Computed values

compound & symmetry & case & method & result \\
\hline
ordered Mg$_{0.5}$Cd$_{0.5}$SnO$_3$ & R3 & - & r²SCAN & calculated max. energy gap near E$_F$ 2.473 eV; calculated highest occupied to lowest unoccupied eigenvalue gap 2.473 eV \\
WSeS & C2/m & - & PBE+D3(BJ) & volume per atom 18.7 Å3/atom \\
Cu2Al3 & P-3m1 & (0001) surface, 10.0 Å film & PW91 & vacuum work function 4.25 eV \\
ordered W$_{0.25}$Mo$_{0.75}$Se$_{0.5}$Te$_{1.5}$ & Pm & - & PBE+D3(BJ) & volume per atom 23.3 Å3/atom \\